Computed values

* rhombohedral Sc2InS in R-3m, no. 166: r2SCAN meta-GGA n(S 3p) per atom summed over filled states 4.7, centroid of the occupied S 3p PDOS (EF = 0) -5.47 eV
* tetragonal Li7MnN4 in P42/nmc, no. 137: r2SCAN meta-GGA mean net atomic charge of Li from Bader analysis 0.86 e, mean net atomic charge of Mn from Bader analysis 1.49 e, mean net atomic charge of N from Bader analysis -1.87 e
* tetragonal Cs3SbCl7 in P4/mbm, no. 127: r2SCAN+rVV10 convex hull distance ΔE_hull 45 meV per atom, atomization energy per atom 3.07 eV atom⁻¹, mass density 3.44 g/cm3, E_form (SOC) -1.768 eV atom⁻¹
* orthorhombic Cd3TeS2 in Fdd2, no. 43: HSE06 hybrid DFT calculated energy band gap 1.7 eV
* orthorhombic SeS in Fddd, no. 70: r2SCAN+rVV10 Se–S nearest-neighbor distance 2.20 Å
* triclinic C16H16BeN2O3 in P-1, no. 2: r2SCAN+rVV10 shifted to the HSE06 gap refractive index at 589 nm for light polarized at 20° to b 1.75, principal refractive index at 589 nm (26° from a) 1.79, refractive index at 589 nm at 26° to the c axis 2.11
* hexagonal ScSe in P63/mmc, no. 194: r2SCAN meta-GGA ρλ along the worst axis 58.5 ×10⁻¹⁶ Ω m²
* monoclinic K2PuSe3 in C2/m, no. 12: r2SCAN+rVV10 Pu–Se nearest-neighbor distance 2.84 Å, K–Se nearest-neighbor distance 3.14 Å
* orthorhombic CdC10N2H8Br2 in Cmmm, no. 65: r2SCAN+rVV10 mean Bader basin volume V_Bader of N 14.0 Å³, mean Bader basin volume V_Bader of H 5.8 Å³, mean Bader basin volume V_Bader of Cd 16.0 Å³, mean Bader basin volume V_Bader of C 11.2 Å³, mean Bader basin volume V_Bader of Br 36.7 Å³
* monoclinic La4Sb2O in P21/m, no. 11: r2SCAN+rVV10 magnetic moment 0.0 μB/atom
* monoclinic AgInAl4Se8 in C2, no. 5: r2SCAN+rVV10 shifted to the HSE06 gap zero-frequency electronic refractive index 2.44, electronic contribution to the dielectric constant 5.97, refractive index at a wavelength of 589 nm 2.61, long-wavelength birefringence 0.027, birefringence at 589 nm 0.038, E_onset (direct absorption, α = 1/μm) 2.39 eV
* tetragonal BaInAlTe4 in P4/nbm, no. 125: r2SCAN shifted to the HSE06 gap + spin-orbit coupling refractive index at 589 nm (E ⊥ c) 2.91, n (E ∥ c, λ = 589 nm) 3.28